Computed values

When parallel-stacked bilayer InSe in the AbbA BccB configuration (out-of-plane pressure of 8 GPa, stacking labeled bottom to top, anions in uppercase) is calculated with optB86b-vdW (remark: not checked against measurements), the absolute VBM position (referenced to the vacuum above) is -5.515 eV and the EC − E_vac,top is -4.767 eV. When a bilayer of H-MoSTe (Te-Mo-S from the bottom) on WSe2 in AbA BcB stacking (bottom-up stacking notation, uppercase anions, strained into a commensurate 1×1 cell) is calculated with DFT-LDA (remark: not checked against measurements), the absolute VBM position (referenced to the vacuum above) is -6.182 eV and the EC − E_vac,top is -5.233 eV.